At the B3LYP-D4/C-PCM with no outer waters level, [Zn(C₄H₄O₆)(H₂O)₅](aq) (octahedral, singlet, ligand bound by 1 carboxyl O, protonated at alcohol O ×2; ligand, in any protonation state: L-tartrate) shows a distance from the Zn center to the coordinated carboxyl oxygen of 2.078 Å, a r_min(Zn–O_water) of 2.119 Å and a largest Zn–O_w bond distance of 2.150 Å.